Calculated properties

PET-MAD-S 1.6 (machine-learned potential) run on Ti3MoN2 (Imm2) finished: ΔEf = -1.25 eV atom⁻¹
PBE run on Ba2TiNbO6 (P4/mmm) finished: ΔEf = -2.98 eV atom⁻¹